According to RPBE//rev-vdW-DF2, the reaction Hf(NH2)CpCl* → HfCpCl* + NH2* on Hf/N-terminated HfN(100) has an activation barrier from the adsorbed reactant of 1.03 eV.
At the optB88-vdW//rev-vdW-DF2 level, the reaction Al(C2H5)2(Cp)* → Al(C2H5)(Cp)* + C2H5* on Al-terminated RuAl(100) (remark: the same calculation in rev-vdW-DF2 missed its lab check; an adsorbate's ring lies on the surface, and has nearly left its metal) shows an activation barrier from the adsorbed reactant of 0.83 eV.
According to optB88-vdW//rev-vdW-DF2, the surface reaction CH2NH2* → CH2* + NH2* on θ-phase CuAl2(101) (Al/Cu termination) (remark: the same calculation in rev-vdW-DF2 missed its lab check) has an activation barrier from the adsorbed reactant of 1.31 eV.
At the RPBE//rev-vdW-DF2 level, C2(ads) → 2 C(ads) on Rh(100) shows an activation barrier from the adsorbed reactant of 0.85 eV.
According to optB88-vdW//rev-vdW-DF2, the reaction Mo((CH3)3CN)2(N(CH3)2)2* → Mo(CH3C(CH2)(CH3)N)((CH3)3CN)(N(CH3)2)2* + H* on Mo(110) precovered with 9.1 CO per nm² (1.75 nm² cell) (remark: the same calculation in rev-vdW-DF2 missed its lab check on clean surfaces' barriers; the barrier may be far too high, as the path may not begin at the reactant's lowest pose) has an activation barrier from the adsorbed reactant of 1.67 eV and an energy of the transition state relative to the gas-phase reactant of 0.24 eV.
According to RPBE//rev-vdW-DF2, the reaction Ir(EtCp)(chd)* → Ir(cyclo[C(CHCH3)CHCHCHCH])(chd)* + H* on Ir(211) precovered with 7.7 CO per nm² (1.82 nm² cell, chd: 1,3-cyclohexadiene) (remark: an adsorbate's ring lies on the surface, and has nearly left its metal; the barrier may be far too high, as the path may not begin at the reactant's lowest pose; the reactant is unbound in this method, so this means little) has an activation barrier from the adsorbed reactant of 2.18 eV.
At the RPBE//rev-vdW-DF2 level, the reaction AlH(N(CH3)2)2* → AlH(N(CH3)2)* + N(CH3)2* on Al-terminated D023-ZrAl3(110) shows an activation barrier from the adsorbed reactant of 0.79 eV and an energy of the transition state relative to the gas-phase reactant of -0.97 eV.
According to optB88-vdW//rev-vdW-DF2, Si3H8* → SiH3SiH2SiH2* + H* over Si-terminated CoSi2(111) in the presence of 1.8 PF3 per nm² (surface cell area 1.12 nm²) (remark: the same calculation in rev-vdW-DF2 missed its lab check on clean surfaces' barriers) has an activation barrier from the adsorbed reactant of 0.64 eV, a reverse activation barrier from the separately adsorbed products of 1.19 eV and an energy of the transition state relative to the gas-phase reactant of -0.12 eV.
At the optB88-vdW//rev-vdW-DF2 level, MoO2Br2(ads) → MoO2Br(ads) + Br(ads) on Si-terminated tetragonal MoSi2(112), CH3-precovered at 6.5 nm⁻² (surface cell area 1.24 nm²) (remark: the same calculation in rev-vdW-DF2 missed its lab check on clean surfaces' barriers; the surface itself rearranges; the layer rearranges into a higher form than its reference, and a lower one may exist; it may split as it lands; the layer has a lower arrangement that the search missed; the saddle has no imaginary mode on a rigid slab; may include a further rebuilding of the surface) shows an activation barrier from the adsorbed reactant of 0.38 eV.
According to optB88-vdW//rev-vdW-DF2, the reaction Ni(CH2CHCH2)2* → Ni(CH2CHCH2)* + CH2CHCH2* on Ni/Si-terminated NiSi(111) precovered with 2.6 H per nm² (1.16 nm² cell) (remark: the same calculation in rev-vdW-DF2 missed its lab check on clean surfaces' barriers; the layer rearranges into a higher form than its reference, and a lower one may exist) has an activation barrier from the adsorbed reactant of 0.57 eV, an energy of the transition state relative to the gas-phase reactant of -1.78 eV and an energy of the transition state less that on the clean surface, both relative to the gas of 0.80 eV.
According to optB88-vdW//rev-vdW-DF2, the dissociation of adsorbed CH3CH(CH3)O into adsorbed CH3CHCH3 and O on the N/Ti-terminated TiN(100) surface (remark: the same calculation in rev-vdW-DF2 missed its lab check) has an activation barrier from the adsorbed reactant of 1.70 eV.
According to rev-vdW-DF2, the reaction TiCpCl3* → Ti(cyclo[CCHCHCHCH])Cl3* + H* on Si-terminated C49-TiSi2(021) (axes a < c < b) (remark: this method missed its lab check; an adsorbed state has a lower form, perhaps behind a barrier; further bonds break past the saddle) has an activation barrier from the adsorbed reactant of 0.85 eV.